Simulation summary

PdPt5CoAl2 intermetallic in Fmm2 / SOGGA (remark: doubtful: it includes the strain energy of another functional's geometry) / ΔE_mix vs. Fmmm Pd6CoAl2 and Fmmm Pt6CoAl2: 2.063 meV per atom